Simulation summary

Crystal; Space group; Method; VLT (10 nm film) [%]; Hyperbolic spectral bandwidth Δ(ħω) [eV]; Average interband ε₂ between 800 and 2500 nm
ordered Y₃PTe₀.₅S₁.₅; C2/m, no. 12; r2SCAN; 78; 0.00; 20